First-principles data

- wurtz-kesterite Ag2ZnSiS4: a photodiode's simulation (drift-diffusion, with HSE06's gap and AMSET on r2SCAN's bands) photodetector bandwidth 7.89 GHz, η × f_3dB 7.89 GHz, saturation current density J_sat 352.4 A/cm², quantum efficiency under 193 nm illumination 100 %
- defect chalcopyrite zinc gallium telluride, (100) surface: r2SCAN+rVV10 γ_surf 0.6 J/m^2
- Zr2Pd2Au (Cmcm): the Boltzmann equation for a metal (r2SCAN, scaled by Ziman's formula, with PBEsol's spin-orbit correction) r2SCAN Ziman electron-phonon resistivity at 77 K, SOC-corrected where applicable 7.43 micro-ohm cm
- N4 Ti2 Zr1 (Cmcm), (130) surface: r2SCAN vacuum work function 4.2 eV